Computed values

| crystal | symmetry | system | method | remark | total energy with respect to the C2/m structure [meV atom⁻¹] |
|---|---|---|---|---|---|
| PSr | P6_3/mmc | atoms initially in the NiAs-type arrangement | LDA | doubtful: it includes the strain energy of another functional's geometry | 269.2 |
| Cu5Rh | P4/mmm | - | RPA@r²SCAN | - | 19.86 |